First-principles data

Ta2Cr3B4 [P21/c]
functional: r²SCAN
minimum B–B interatomic distance: 1.86 Å
nearest-neighbour bond length d(Cr–B): 2.15 Å
nearest-neighbour bond length d(Ta–B): 2.35 Å

Ba2Mg15Al2 [R-3m]
functional: r²SCAN
minimum Al–Al interatomic distance: 2.78 Å
minimum Mg–Mg interatomic distance: 3.00 Å
nearest-neighbour bond length d(Ba–Al): 3.71 Å

C18H16BNO4 [Cc]
functional: r2SCAN+rVV10
nearest-neighbour bond length d(H–N): 1.04 Å
nearest-neighbour bond length d(C–H): 1.08 Å
nearest-neighbour bond length d(C–N): 1.34 Å
nearest-neighbour bond length d(C–O): 1.35 Å
nearest-neighbour bond length d(B–O): 1.46 Å

SFRO (Sr2FeReO6) [C2/m]
functional: r2SCAN+U
n(Fe 3d) per atom summed over filled states: 6.1
EF-referenced center of mass of the occupied Fe 3d partial DOS: -4.48 eV
n(Re 5d) per atom summed over filled states: 4.1
EF-referenced center of mass of the occupied Re 5d partial DOS: -6.26 eV
n(O 2p) per atom summed over filled states: 5.1
EF-referenced center of mass of the occupied O 2p partial DOS: -4.76 eV

Sr8PdPt2 [C2/m]
functional: r²SCAN
product of resistivity and electron mean free path along the least favourable axis: 50.3 ×10⁻¹⁶ Ω m²

HfAg3 [P4/nmm]
functional: r²SCAN
elastic tensor component C11: 147 GPa
elastic tensor component C12: 63.1 GPa
elastic tensor component C13: 96.8 GPa
elastic tensor component C33: 119 GPa
elastic tensor component C44: 55.0 GPa
elastic tensor component C66: 30.2 GPa

CuAg3Zn4 [P4/mmm]
functional: r²SCAN
absorption cross section per unit volume of a small sphere in water from 400 to 700 nm: 22 μm²/μm³
absorption cross section per unit volume of a small sphere in water from 700 to 1350 nm: 0.66 μm²/μm³

Ag3ScF7 [Cm]
functional: r²SCAN
plasma energy ħω_p: 0.44 eV
√⟨v_F²⟩: 0.49 ×10⁵ m/s
electrical resistivity times electron MFP: 137 ×10⁻¹⁶ Ω m²
plasma frequency along the direction where it is lowest: 0.25 eV
maximum Drude plasma frequency: 0.53 eV
resistivity scaling figure of merit ρλ for the best axis: 101 ×10⁻¹⁶ Ω m²

YTi2Co9 [R-3m]
functional: r2SCAN + SOC
orbital magnetic moment of yttrium with spins along c: -0.020 μB
orbital magnetic moment of titanium with spins along c: -0.027 μB
yttrium orbital moment m_orb for S ∥ a: -0.010 μB
titanium orbital moment m_orb for S ∥ a: -0.032 μB

calcium nitride (Ca3N2) [Pbcn]
functional: r2SCAN shifted to the HSE06 gap
calculated offset of the absorption onset above the band gap: 0.17 eV
E_onset (direct absorption, α = 10/μm): 3.49 eV
direct contribution to the absorption coefficient at 589 nm: 0.00 per μm
ideal solar cell efficiency for a 0.5 μm thick absorber with direct absorption only: 13.1 %

Na2PdS8O26 [P21/c]
functional: r²SCAN
Na-site Vzz: 0.51 ×10²¹ V/m²
asymmetry parameter of the electric field gradient at Na: 0.31
Na quadrupolar coupling magnitude: 1.28 MHz
highest zero-field quadrupole resonance frequency of the Na nuclei: 0.652 MHz

cerium bromide (CeBr3) [Cmcm]
functional: r2SCAN+rVV10
net spin moment: 0.00 μB/atom

C11H8ClN3O [P-1]
functional: r2SCAN+rVV10
mean C Bader volume: 9.4 Å³
mean H Bader volume: 5.7 Å³
mean O Bader volume: 16.7 Å³
mean N Bader volume: 14.4 Å³
mean Cl Bader volume: 29.6 Å³

ErNi3Al9 [R32]
functional: r²SCAN
shear elastic modulus: 86.8 GPa
elastic modulus (E): 208 GPa
Poisson's ratio σ: 0.20
density ρ: 4.75 g/cc
bulk modulus B: 115 GPa
A^U: 0.02

AsN [C2/m]
functional: r2SCAN+rVV10
mean As Bader volume: 28.1 Å³
mean N Bader volume: 18.7 Å³

MnSn3Te4 [Cmmm]
functional: r2SCAN+rVV10
mean atomic volume: 29.9 Å^3/atom

CsPbPdCl6 [C2]
functional: HSE06
calculated Eg: 2.03 eV

La5Sn3O [P63/mcm]
functional: r²SCAN
dip position in the reflection spectrum: 670 nm
dip reflectance: 41 %

Co7Pt3 [C2/m]
functional: r²SCAN
product of resistivity and electron mean free path along the least favourable axis: 12.1 ×10⁻¹⁶ Ω m²
transport spin polarisation: 58 %

La2Ni5Ga3 [Ibam]
functional: r²SCAN
nearest-neighbour bond length d(Ni–Ga): 2.39 Å
minimum Ni–Ni interatomic distance: 2.41 Å
nearest-neighbour bond length d(La–Ni): 3.05 Å

MgGaAl [Pnma]
functional: r²SCAN
elastic tensor component C11: 119 GPa
elastic tensor component C12: 34.0 GPa
elastic tensor component C13: 35.9 GPa
elastic tensor component C22: 119 GPa
elastic tensor component C23: 53.5 GPa
elastic tensor component C33: 124 GPa

CuAg14Ge [Amm2]
functional: r²SCAN
Cu-site Vzz: 1.25 ×10²¹ V/m²
asymmetry parameter of the electric field gradient at Cu: 0.02
Cu quadrupolar coupling magnitude: 6.63 MHz
highest zero-field quadrupole resonance frequency of the Cu nuclei: 3.31 MHz

Sr2ZnIn [P4/mmm]
functional: r²SCAN
absorption cross section per unit volume of a small sphere in water from 400 to 700 nm: 33 μm²/μm³
absorption cross section per unit volume of a small sphere in water from 700 to 1350 nm: 6.6 μm²/μm³

BiScS2 [P2/c]
functional: r2SCAN+rVV10
Bi-site Vzz: 78.8 ×10²¹ V/m²
asymmetry parameter of the electric field gradient at Bi: 0.01
Bi quadrupolar coupling magnitude: 804 MHz
highest zero-field quadrupole resonance frequency of the Bi nuclei: 134 MHz
Sc-site Vzz: -0.53 ×10²¹ V/m²
asymmetry parameter of the electric field gradient at Sc: 0.00

ScMo2Fe9 [R-3m]
functional: r²SCAN
mean Sc Bader volume: 10.7 Å³
mean Mo Bader volume: 16.3 Å³
mean Fe Bader volume: 12.8 Å³

ordered RuI2.5Cl0.5 [Amm2]
functional: r2SCAN+rVV10
absorption cross section per unit volume of a small sphere in water from 400 to 700 nm: 13 μm²/μm³
absorption cross section per unit volume of a small sphere in water from 700 to 1350 nm: 2.0 μm²/μm³

AgScW2O8 [P1]
functional: r²SCAN
Ag-site Vzz: -7.69 ×10²¹ V/m²
asymmetry parameter of the electric field gradient at Ag: 0.55
Sc-site Vzz: -4.59 ×10²¹ V/m²
asymmetry parameter of the electric field gradient at Sc: 0.97
Sc quadrupolar coupling magnitude: 24.4 MHz
highest zero-field quadrupole resonance frequency of the Sc nuclei: 4.71 MHz

C2H4CuN8O2 [P-1]
functional: r2SCAN+rVV10
elastic tensor component C44: 26.2 GPa
elastic tensor component C55: 22.9 GPa
elastic tensor component C66: 9.7 GPa
elastic tensor component C14: 1.2 GPa
elastic tensor component C15: 19.0 GPa
elastic tensor component C16: 6.0 GPa

LaMgNiAl [Cmc21]
functional: r²SCAN
n(La 5d) per atom summed over filled states: 2.6
EF-referenced center of mass of the occupied La 5d partial DOS: -2.30 eV
n(La 4f) per atom summed over filled states: 0.2
EF-referenced center of mass of the occupied La 4f partial DOS: -1.57 eV
n(Ni 3d) per atom summed over filled states: 8.9
EF-referenced center of mass of the occupied Ni 3d partial DOS: -2.05 eV

Sc3Ag2Au [P4/mmm]
functional: r²SCAN
shear elastic modulus: 37.5 GPa
elastic modulus (E): 99.6 GPa
Poisson's ratio σ: 0.33
density ρ: 7.68 g/cc
bulk modulus B: 97.3 GPa
A^U: 0.69

Mg6ZnCoO8 [P4/mmm]
functional: r2SCAN+U
Zn-site Vzz: 0.113 ×10²¹ V/m²
asymmetry parameter of the electric field gradient at Zn: 0.54
Zn quadrupolar coupling magnitude: 0.332 MHz
highest zero-field quadrupole resonance frequency of the Zn nuclei: 0.095 MHz
Co-site Vzz: 10.8 ×10²¹ V/m²
asymmetry parameter of the electric field gradient at Co: 0.02

NbRh4Al5 [P4/mmm]
functional: r²SCAN
nearest-neighbour bond length d(Rh–Al): 2.57 Å
nearest-neighbour bond length d(Nb–Al): 2.86 Å